| Crystal | Theory | Remark | Work of separation [J/m²] | Work of adhesion (at most twice the metal's surface energy) [J/m²] | Contact angle [degrees] |
|---|---|---|---|---|---|
| RuAl(110)–polar orthorhombic hafnia-structured ZrO2(100) interface | r2SCAN+rVV10 | this method failed a lab check: a work of adhesion's change between two substrates | 1.74 | 1.74 | 111 |